Ru segregated at the Σ3 (111)[11̄0] symmetric tilt grain boundary in fcc Rh, one impurity atom per 0.75 nm² by r2SCAN meta-GGA (remark: this method missed its lab check) → E_seg,min (from a bulk Rh substitutional site, negative if bound) -0.03 eV
a-InGaZnO (In:Ga:Zn = 4:1:1), O atom (bonded to 4 In at 2.14 to 2.63 Å), melt-quench model no. 2, without defects by HSE06 on r²SCAN geometries (remark: such values missed their lab check; a learned potential made the glass) → ¹⁷O quadrupolar coupling constant C_Q -1.70 MHz
InGaZnO4 [P2/m], P on O's site, with its cations ordered, on the O site with 2 Ga + 2 Zn neighbours at a mean 2.03 Å, net spin 0 μB at charge +1 and 1 μB at charge 0, in a metastable form at charge +1 by HISS (remark: one charge is never the lowest (negative U); such values missed their lab check) → reorganisation energy λ for q = +1, starting at the q = 0 equilibrium geometry 1.63 eV
P at the (101̄3)[12̄10] symmetric tilt grain boundary of hcp Ru, one impurity atom per 0.67 nm² by RPBE (remark: only its sign in r2SCAN was checked against measurements) → change in Griffith work of interfacial separation per solute atom (Rice-Wang, negative if embrittling), solute kept at the site where cleavage finds it -1.50 eV
baddeleyite-type HfO₂, Ti interstitial (Tiᵢ), +3 charge state, S = 1/2, symmetry close to C1 by r²SCAN on HSE06 geometries → total spin-up minus spin-down population of the Hf atoms 0.14 electrons, total spin-up minus spin-down population of the O atoms 0.16 electrons, total spin-up minus spin-down population of the Ti atoms 0.70 electrons
a bilayer of MoSSe (S-Mo-Se from the bottom) on MoSSe (Se-Mo-S from the bottom) sliding from AbA BaB to AbA CbC stacking, sites lettered from the bottom, anions in capitals by rev-vdW-DF2 (remark: not checked against measurements; sensitive to the choice of valence shells) → layer-layer binding energy in the AbA BaB registry 22.34 meV/Å², barrier to interlayer sliding (initial stacking AbA BaB) 18.94 meV per unit cell, interlayer slip barrier per unit area from the AbA BaB-stacked structure 2.100 meV/Å², sliding barrier height (initial stacking AbA CbC) 10.59 meV per unit cell, peak shear stress between the layers on leaving the AbA BaB registry 499 MPa
HfO₂:Sr (Pca2₁, 6.25% cation-site substitution, 3.12% of O sites vacant for charge balance), stress-free boundary conditions, one quasirandom Hf₃₀Sr₂O₆₂ simulation cell, whole-cell polarization switching that swaps polar and spacer layers by r2SCAN meta-GGA (remark: not checked against measurements) → ferroelectric switching barrier 65.6 meV per formula unit, energy difference between the reversed and initial states at fixed dopant positions 52.6 meV per formula unit, spontaneous polarisation along c, taken as half the switched charge 41.1 μC/cm2
CHCHCHCHCH adsorbed on N/Ti-terminated TiN(100) by RPBE//rev-vdW-DF2 (remark: the same calculation in rev-vdW-DF2 missed its lab check) → E_f (vs. CH₄(g), H₂(g)) 8.41 eV
tetragonal (P42/nmc) HfO2 with Ba on 3.12% of the cation sites and compensating vacancies on 1.56% of the O sites, clamped to the polar phase's (001) plane at -2% biaxial strain, in its own lowest orientation, one quasi-random Hf31BaO63 cell by r²SCAN+rVV10 (remark: this method missed its lab check; the tetragonal cell is distorted, and is tetragonal only on average) → ΔE relative to the polar Pca2_1 film 59.8 meV per formula unit
bare GaAs(110), surface Ga atom (bonded to 3 As, and to S of the adsorbate; 0.4 Å below the adsorbate-free surface's top heavy atom) beside intact adsorbed EtSH, coverage 0.74 per nm² by r²SCAN on r²SCAN+rVV10 geometries → initial-state Bader charge of Ga (no core hole) 0.74 e, final-state Bader charge of Ga, including the core-hole charge 0.68 e
model native oxide of Mo: a-MoO₃, 4.1 OH nm⁻², reaction MoCl5 → MoCl4* + Cl*, simulation cell cross-section 1.46 nm² by r²SCAN+rVV10 (remark: this method missed its lab check on barriers; from a constrained structure, not a true saddle; one patch of a glass that a learned potential made) → reaction barrier from the adsorbed state 0.36 eV, TS energy relative to separated reactants -0.78 eV
AlN, Au on the Al site (Au_Al), lowest formation energy configuration for each q by HSE06 hybrid DFT (remark: not checked against measurements) → shift of the defect formation energy on -1.5% hydrostatic volume change, q = -2, Fermi level pinned at the valence band maximum 229 meV, shift of the defect formation energy on +1.5% hydrostatic volume change, q = -2, Fermi level pinned at the valence band maximum -226 meV, ΔE_form (-2% biaxial strain, (001) plane, q = -2, EF at VBM) 726 meV, ΔE_form (+2% biaxial strain, (001) plane, q = -2, EF at VBM) -821 meV, formation energy at -1% strain under [100] uniaxial stress relative to the unstrained crystal, charge state -2, energetically most favourable orientation, Fermi level at the valence band maximum 142 meV, formation energy at +1% strain under [100] uniaxial stress relative to the unstrained crystal, charge state -2, energetically most favourable orientation, Fermi level at the valence band maximum -149 meV
wurtzite GaN with Y on 16.7% of the cation sites, (0001) film at 0% biaxial strain, one quasi-random Ga40Y8N48 cell, single domain by r²SCAN+rVV10 → frozen-ion piezoelectric constant e33 -0.86 C/m², internal-strain part of the piezoelectric stress constant e33 2.22 C/m², frozen-ion elastic constant C33 388 GPa
OH-covered a-SiO₂ with 4.1 OH nm⁻², reaction O-H* + SiH(NMe2)3 → O-SiH(NMe2)2* + HNMe2 (first ligand exchange), periodic surface cell, 1.45 nm² by HSE06-D3(BJ)//r²SCAN+rVV10 (remark: not checked against measurements; one patch of a glass that a learned potential made) → adsorption energy of the reactant before it reacts (negative values mean binding) -1.34 eV, reaction energy after desorption of the gaseous product, relative to the separated reactants -1.05 eV, energy of the separated products relative to the separated reactants, at the best site found -1.47 eV, reaction energy from separated reactants to adsorbed products, before desorption -1.28 eV, product desorption energy 0.24 eV
gas-phase dissociative ionization e⁻ + InMe2(NH2) → InMe2 + NH2⁺ + 2 e⁻ by CCSD(T)//ωB97X-D3(BJ) (remark: not checked against measurements) → thermochemical threshold at 0 K 14.44 eV
m-ZrO₂ (1̄21) twin boundary by HSE06 hybrid DFT (remark: not checked against measurements; a lower structure may exist) → work of separation 1.55 J/m^2
4H-SiC, Hf on the C site (Hf_C), 4H polytype, C(h) site, neutral, Hf relaxed off-site into an interstitial-vacancy-like configuration, defect concentration 1×10²⁰ cm⁻³ by HSE06 (partly with r²SCAN force constants) + T-matrix and Boltzmann transport (remark: the same calculation in r2SCAN missed its lab check; from a small supercell, whose images affect the defect strongly) → defect contribution to the mean phonon scattering rate at 2 THz 7.6 ns⁻¹, defect contribution to the mean phonon scattering rate at 3 THz 570 ns⁻¹, defect contribution to the mean phonon scattering rate at 4 THz 300 ns⁻¹, defect contribution to the mean phonon scattering rate at 6 THz 160 ns⁻¹, defect contribution to the mean phonon scattering rate at 8 THz 250 ns⁻¹, defect contribution to the mean phonon scattering rate at 12 THz 190 ns⁻¹
SiBrCl3 adsorbed on Si-terminated C54-TiSi2(111) by rev-vdW-DF2 (remark: this method missed its lab check on binding energies) → harmonic ΔG_ads at 200 °C, 10 Pa 0.85 eV, harmonic ΔG_ads at 300 °C, 10 Pa 1.10 eV, harmonic ΔG_ads at 400 °C, 10 Pa 1.34 eV
elementary step CHCHC* + * → CHC* + CH* on tetragonal WSi₂(112) with Si termination by RPBE//rev-vdW-DF2 (remark: a much lower path may exist) → forward activation barrier from the adsorbed reactant 2.45 eV
reaction MoCl4(g) + Si3H8(g) → MoSi2(s) + SiCl4(g) + 4 H2(g) by RPBE//rev-vdW-DF2 (remark: this method missed its lab check, putting depositions too far uphill) → ZPE-uncorrected reaction energy (electronic energies only) -3.66 eV, Gibbs free energy change at 200 °C for gaseous reactants and products each at 1 bar -4.84 eV, Gibbs free energy change at 300 °C for gaseous reactants and products each at 1 bar -5.06 eV, Gibbs free energy change at 400 °C for gaseous reactants and products each at 1 bar -5.28 eV
fcc Rh(111) / D022 Al3Nb(112) junction, stacking from bottom to top, 13:3 coincidence cell, strain ≤ 2.4%, close-packed rows rotated by 21° from one crystal to the next by r²SCAN + Landauer transport (remark: this method missed its lab check on sharp joins of pure metals; an idealized interface; sensitive to the cell, as the crystal has few channels; it has moments that may be an artifact) → AR 9.29 fΩ m², average electron reflection coefficient, incident from the bottom Rh 96.9 %, average reflection probability of electrons arriving from the overlying Al₃Nb 28.7 %, Landauer conductance per unit area 0.06761 ×10¹⁵ S/m²
8 ML MoSe₂ in the AbA BcB CaC AbA BcB CaC AbA BcB stacking arrangement, anion positions in capital letters, lowest atomic plane first by optB86b-vdW (remark: not checked against measurements) → Δz between the facing atomic planes of layers 1 and 2 (bottom layer = 1) 3.167 Å, Δz between the facing atomic planes of layers 2 and 3 (bottom layer = 1) 3.169 Å, Δz between the facing atomic planes of layers 3 and 4 (bottom layer = 1) 3.170 Å, Δz between the facing atomic planes of layers 4 and 5 (bottom layer = 1) 3.171 Å, Δz between the facing atomic planes of layers 5 and 6 (bottom layer = 1) 3.170 Å, Δz between the facing atomic planes of layers 6 and 7 (bottom layer = 1) 3.169 Å
amorphous Si3N4 with 4.3 NH2 and 4.3 NH per nm², reaction C3H4F3S* → C3H3F3 + S* + H* at a full inhibitor layer of CF3C2H4SH (bound by CF3C2H4SH + NH2* → C3H4SF3* + NH3; 3.4 per nm²), 1.16 nm² cell by transition-state theory on r²SCAN+rVV10 (remark: this method missed its lab check on layers' densities and losses; its edge-sharing tetrahedra may be unusually reactive; one patch of a glass that a learned potential made; the slab has a lower form) → Arrhenius activation energy Ea,f of the forward step, T = 250 °C 1.86 eV, log10(A/s⁻¹) for the forward reaction at 250 °C 13.0, log10 k_fwd (k_fwd in s⁻¹) at 250 °C -4.9, lg(k_rev/s⁻¹), T = 250 °C 3.6, Ea for desorption of the gaseous product (Arrhenius, 250 °C) 0.40 eV, log₁₀ of the Arrhenius prefactor for desorption of the gaseous reaction product, in s⁻¹, at 250 °C 16.1
self-diffusion in bulk Mo by r2SCAN meta-GGA (remark: this method missed its lab check) → Q (formation + migration) 4.41 eV